DFT results

| Formula | System | Theory | Remark | Highest harmonic frequency of the guest (host atoms fixed) [1/cm] | 2nd highest harmonic vibrational wavenumber of the guest in the rigid glass [1/cm] | 3rd highest harmonic frequency of the guest (host atoms fixed) [1/cm] |
|---|---|---|---|---|---|---|
| amorphous SiO2 (densified) | one Kr atom, most stable site in a single supercell, center 2.42 Å from the nearest unperturbed host atom, shortest guest–host distance d(Kr–O) = 2.82 Å, static | r²SCAN+rVV10 | the glass is a bond-switching model | 150 | 80 | 70 |